Computed values

BaPt<sub>2</sub>Al<sub>2</sub> (Cmme) | DFT (r2SCAN) | density of states N(E) averaged over approximately E<sub>F</sub> ± 0.4 eV 0.530 states/eV per atom